Calculations on the (011) surface plane of Ni₂La₂O₅ (C2/c) (terminated by O over 2 O) with r2SCAN+U yield an unoccupied surface-state position below the conduction band edge of 0.78 eV and a direction-averaged surface stress (tensile positive) of 0.2 N/m. With r2SCAN with HSE06 band edges, we obtain for aluminum substituting for silicon (AlSi) in K2NiF4-type dicalcium silicate (remark: further charges may be stable) a ZPL energy for electron capture by the 0 charge state of 5.32 eV, a Franck–Condon relaxation energy on electron trapping by the 0 charge state of 0.99 eV, a mean phonon energy of the q → q − 1 electron-capture transition with q = 0 of 72 meV, a lower limit of the Huang-Rhys parameter for electron capture at q = 0 of 13.8, a classical barrier height Eb for radiationless electron capture at defect charge 0 of 4.75 eV and an Eem (radiative e⁻ capture, initial charge 0) of 4.33 eV. Calculations on the (110) surface plane of perovskite NiLiH₃ (terminated by a half layer of H over LiNiH) with DFT-r2SCAN yield a direction-averaged surface stress (tensile positive) of 1.5 N/m. With DFT-r2SCAN, we obtain for the (10-10) surface plane of Al₅Ir₂ (P6₃/mmc) (terminated by 2 Al over Al and, on the other side, terminated by Al over 2 Ir) a mean E_surf of 1.62 J/m^2 and an average isotropic surface stress (positive = tensile) of 2.4 N/m. Calculations on sulfur substituting for fluorine (SF) in α-aluminum fluoride (R-3c) with DFT-HSE06 (remark: further charges may be stable) yield a (0/-) thermodynamic transition level above the valence band edge of 6.41 eV and a (0/-) thermodynamic transition level below the conduction band edge of 4.11 eV. With DFT-r2SCAN, we obtain for Ta4AlC3 (P63/mmc) a NN Ta–C separation of 2.16 Å and a NN Ta–Al separation of 2.87 Å. Calculations on a self-trapped electron in InGaO3 (R-3) with DFT-r2SCAN (remark: no self-trapped carrier was found) yield a self-trapping energy EST of 0.00 eV. Calculations on the (100) surface plane of NiNd₂BaO₅ (Immm) (terminated by NiNd2BaO5 over NiNd2BaO5, from the bulk band edges) with r2SCAN+U (remark: 4f levels left out) yield an EA of 1.3 eV. Calculations on magnesium substituting for terbium (MgTb) in Tb₂BaS₄ (Pnma) (Wyckoff position 4c at (0.07, 0.25, 0.39), growth conditions giving the defect its lowest formation energy) with r2SCAN+rVV10 with HSE06 band edges (remark: further charges may be stable) yield a formation energy (EF = Eg/2) of 0.45 eV. With DFT-HSE06, we obtain for the (100) surface plane of CuTe₂I (P2₁/c) (terminated by I over Cu, from the bulk band edges) an EA of 4.8 eV. With r2SCAN with HSE06 band edges, we obtain for a missing oxygen atom (VO) in BaGeOF₄ (Pbcm) (remark: further charges may be stable) a 0–0 transition energy for hole capture starting from charge state +1 of 3.16 eV, a lattice reorganization energy λ (h⁺ capture, initial q = +1) of 2.50 eV, a mean phonon energy of the q → q + 1 hole-capture transition with q = +1 of 39 meV, a lower bound on the Huang–Rhys factor S for hole capture in charge state +1 of 63.4 and a classical NMP hole-capture barrier (initial charge state +1) of 0.04 eV. With r2SCAN with HSE06 band edges, we obtain for indium substituting for carbon (InC) in 4H-silicon carbide (P6₃mc) (2b position, fractional coordinates 1/3, 2/3, 0.44) (remark: further charges may be stable) an emission FWHM at 300 K for hole capture in charge state -1 of 0.39 eV.